According to r²SCAN molecular dynamics, one impact of a neutral 25 eV Ar atom on reconstructed clean m-HfO2(001) surface (normal incidence, impact parameter 1.65 Å to O (0.1 Å below the top) and 1.17 Å to another O (1.7 Å below the top), slab at 0 K, depths below the host's highest atom, negative above it) (remark: the total energy wasn't well conserved; one trajectory, not a mean) has a total kinetic energy of the slab atoms after 34.6 fs of 4.38 eV, a total kinetic energy of the slab atoms after 40.8 fs of 6.73 eV, a total kinetic energy of the slab atoms after 85.1 fs of 8.95 eV, a total kinetic energy of the slab atoms after 143.1 fs of 10.32 eV, a total kinetic energy of the slab atoms after 185.1 fs of 11.24 eV and a total kinetic energy of the slab atoms after 242.1 fs of 8.97 eV.
According to r²SCAN molecular dynamics, one impact of a neutral 25 eV H atom on clean β-Si3N4 (0001) surface after reconstruction (normally incident, aimed 1.78 Å from N at depth 0.8 Å and 0.46 Å from Si at depth 1.9 Å, substrate temperature 0 K, depths relative to the highest substrate atom, negative above it) (remark: one trajectory, not a mean) has a total kinetic energy of the slab atoms after 0.1 fs of 0.00 eV, a total kinetic energy of the slab atoms after 1 fs of 0.00 eV, a total kinetic energy of the slab atoms after 1.9 fs of 0.00 eV, a total kinetic energy of the slab atoms after 2.9 fs of 0.00 eV, a total kinetic energy of the slab atoms after 3.8 fs of 0.03 eV and a total kinetic energy of the slab atoms after 4.4 fs of 0.28 eV.